Computed values

| Formula | Symmetry | Theory | Computed bandgap energy [eV] |
|---|---|---|---|
| orthorhombic Cs3IF2 | Immm | HSE06 hybrid DFT | 5.3 |
| monoclinic Tl3Sc2USe6 | C2/m | HSE06 hybrid DFT | 1.2 |
| tetragonal KSn2I5 | I4/mcm | r²SCAN+rVV10 | 1.6 |
| Rb2NaPaS4 | P2/m | HSE06 hybrid DFT | 2.8 |
| Ce2USe5 | Pnma | HSE06 hybrid DFT | 1.3 |
| tetragonal Y2RhPd | P4/mmm | r2SCAN meta-GGA | 0.0 |
| Sc4Ti2C3S3 | C2/c | r2SCAN meta-GGA | 0.0 |
| rhombohedral Rb2ScNp3O12 | R-3m | HSE06 hybrid DFT | 0.0 |